Compound	System	Functional	Remark	Result
(V_O + H) near the interface of β-Ga₂O₃(2̄01) with overlying amorphous SiO₂	1.0 Å deep, β-Ga₂O₃ side of interface 1	DFT (r2SCAN)	one site in one model; a metastable level in HSE06; the passivant doesn't stay bonded at the defect; the defect moves or rebonds away from this site; a nearby site is lower; a lower state of another sort isn't counted; includes a wider rearrangement of the stack; its depth differs with its charge; the same calculation in HSE06 missed its lab check	thermodynamic transition level ε(+3/+2) relative to the β-Ga₂O₃ VBM 1.77 eV
C on O's site near the interface of amorphous Al2O3 on β-Ga2O3(-201)	3.4 Å deep, β-Ga₂O₃ side of interface 1	DFT (r2SCAN)	one site in one model; a metastable level in HSE06; the same calculation in HSE06 missed its lab check	thermodynamic transition level ε(+1/0) relative to the β-Ga₂O₃ VBM 2.21 eV; thermodynamic transition level ε(0/-1) relative to the β-Ga₂O₃ VBM 1.93 eV